Task: estimate the RPBE on rescaled r²SCAN geometries result for cleavage through a sheet of Rh on Cu sites in the (100) plane of Cu in Fm-3m (3.92 Rh per nm² or 1 per 4 primitive cells of the plane, neutral cell, cut between atomic planes 1.79 Å apart) (remark: not checked against measurements).
Answer: energy per unit cross-sectional area to cleave into two relaxed surfaces 2.74 J/m2

Q: What does r²SCAN+rVV10 on r²SCAN geometries give for decohesion between adjacent (100) planes in cubic BP in F-43m (cut between planes 1.13 Å apart, P-terminated on one side and B-terminated on the other, reconstructed in a 3.21 × 6.41 Å cell) (remark: not checked against measurements; may depend on the slab's thickness)?
A: The relaxed cleavage energy (sum over both faces, most stable structure found in r2SCAN) is 5.27 J/m2.

Q: What does r2SCAN meta-GGA give for cleavage through a sheet of Fe on Ir sites in the (111) plane of Ir in Fm-3m (3.91 Fe per nm² or 1 per 4 primitive cells of the plane, neutral cell, cut between atomic planes 2.22 Å apart) (remark: not checked against measurements)?
A: The energy per unit cross-sectional area to cleave into two relaxed surfaces is 5.11 J/m2.

Task: estimate the r²SCAN+rVV10 on r²SCAN geometries result for decohesion between adjacent (311) planes in cubic Pt in Fm-3m (cleaved between atomic layers spaced 1.19 Å apart) (remark: not checked against measurements).
Answer: relaxed W_sep (1×1 cell, total for the two surfaces) 4.79 J/m2, unrelaxed work of separation (both surfaces combined) 5.20 J/m2 and peak cohesive stress in unrelaxed cleavage, approximated by the stress at r2SCAN's peak-stress opening 29.8 GPa

Task: estimate the RPBE on rescaled r²SCAN geometries result for cleavage through a sheet of Cu on Ru sites in the (0001) plane of Ru in P63/mmc (15.79 Cu per nm² or 1 per primitive cell of the plane, neutral cell, cut between atomic planes 2.13 Å apart) (remark: not checked against measurements).
Answer: energy per unit cross-sectional area to cleave into two relaxed surfaces 2.99 J/m2

Task: estimate the rev-vdW-DF2 on rescaled r²SCAN+rVV10 geometries result for cleavage on the (001) plane of P in Cmce (black-phosphorus-type structure, axes a < c < b, with a stepped cut in a cell of 3.30 × 10.68 Å) (remark: not checked against measurements; may be of another magnetic state).
Answer: relaxed work of separation (both faces together, for the lowest structure found in r2SCAN+rVV10) 0.872 J/m²

Task: estimate the RPBE on rescaled r²SCAN geometries result for cleavage along a (111) plane doped with W at Rh sites in cubic Rh in Fm-3m (W coverage 4.0 atoms nm⁻² or 1 per 4 primitive 1×1 cells, no net cell charge, cleavage through a 2.19 Å interlayer gap) (remark: not checked against measurements; may be of another magnetic state).
Answer: energy per unit cross-sectional area to cleave into two relaxed surfaces 4.04 J/m2

Task: estimate the r2SCAN meta-GGA result for cleavage on the (10-11) plane of LiTaO3 in R3c (LiNbO3-type structure, a corrugated cut whose sides interlock by 0.60 Å, with O outermost on both sides) (remark: not checked against measurements; may depend on the slab's thickness; the slab may have begun to change phase, so it may depend on the thickness).
Answer: relaxed W_sep (1×1 cell, total for the two surfaces) 3.09 J/m2

Task: estimate the r²SCAN+rVV10 on r²SCAN geometries result for decohesion between adjacent (110) planes in cubic ScN (scandium nitride) in Fm-3m (stepped fracture surface, lateral cell size 4.50 Å by 6.36 Å) (remark: not checked against measurements).
Answer: relaxed cleavage energy (sum over both faces, most stable structure found in r2SCAN) 4.74 J/m2

Q: What does PBEsol on rescaled r²SCAN geometries give for decohesion between adjacent (110) planes in cubic TaN (tantalum nitride) in Fm-3m (a cut that shares one atomic plane's atoms between the two sides, with N outermost on one side and Ta on the other, reconstructed in a cell of 3.11 × 8.79 Å) (remark: not checked against measurements; may be of another magnetic state; in r2SCAN the structure is unstable, or nearly so, even before it's strained; may depend on the slab's thickness; the clean faces are a reconstruction, which may need heat to form; the slab may have begun to change phase, so it may depend on the thickness; the slab has begun to turn into another phase)?
A: The relaxed cleavage energy (sum over both faces, most stable structure found in r2SCAN) is 3.71 J/m2.

Task: estimate the r2SCAN meta-GGA result for decohesion between adjacent (10-11) planes in hexagonal Y in P6_3/mmc (cleaved between atomic layers spaced 2.32 Å apart) (remark: not checked against measurements; a lower, probably false magnetic state was set aside).
Answer: relaxed W_sep (1×1 cell, total for the two surfaces) 2.11 J/m2, unrelaxed work of separation (both surfaces combined) 2.18 J/m2, theoretical cohesive strength for rigid-block separation 8.80 GPa, opening δ at σ_max 0.96 angstrom and unrelaxed cleavage energy per broken bond 0.47 eV

Q: What does r²SCAN+rVV10 on r²SCAN geometries give for decohesion between adjacent (210) planes in cubic CoSi2 (cobalt silicide) in Fm-3m (fluorite phase, cleavage between atomic layers spaced by 0.59 Å, one face ending in cobalt and the other in silicon) (remark: not checked against measurements; r2SCAN probably overstates the clean faces' magnetism)?
A: The relaxed W_sep (1×1 cell, total for the two surfaces) is 4.79 J/m2, the unrelaxed work of separation (both surfaces combined) is 5.21 J/m2 and the peak cohesive stress in unrelaxed cleavage, approximated by the stress at r2SCAN's peak-stress opening is 31.9 GPa.

Q: What does PBEsol on rescaled r²SCAN geometries give for decohesion between adjacent (10-10) planes in hexagonal MoP (molybdenum phosphide) in P-6m2 (WC-type structure, cut between atomic planes 1.87 Å apart, with P outermost on one side and Mo on the other, reconstructed in a cell of 6.36 × 6.47 Å) (remark: not checked against measurements; may be of another magnetic state)?
A: The relaxed cleavage energy (sum over both faces, most stable structure found in r2SCAN) is 4.31 J/m2.

Q: What does RPBE on rescaled r²SCAN geometries give for cleavage on the (0001) plane of TiB2 in P6/mmm (AlB2-type structure, cut between atomic planes 1.61 Å apart, with Ti outermost on one side and B on the other) (remark: not checked against measurements)?
A: The relaxed W_sep (1×1 cell, total for the two surfaces) is 7.74 J/m2, the unrelaxed work of separation (both surfaces combined) is 7.91 J/m2 and the peak cohesive stress in unrelaxed cleavage, approximated by the stress at r2SCAN's peak-stress opening is 48.7 GPa.

Task: estimate the r2SCAN meta-GGA result for decohesion between adjacent (100) planes in cubic BeTe (beryllium telluride) in F-43m (split across an interplanar gap of 1.42 Å, exposing beryllium on one face and tellurium on the opposite face) (remark: not checked against measurements; the clean faces are a reconstruction, which may need heat to form; may depend on the slab's thickness).
Answer: relaxed W_sep (1×1 cell, total for the two surfaces) 3.30 J/m2

Task: estimate the PBEsol on rescaled r²SCAN geometries result for cleavage on the (0001) plane of IrAl3 in P63/mmc (Na3As-type structure, with a stepped cut in a cell of 8.53 × 8.53 Å at 60°) (remark: not checked against measurements; may depend on the slab's thickness).
Answer: relaxed cleavage energy (sum over both faces, most stable structure found in r2SCAN) 2.87 J/m2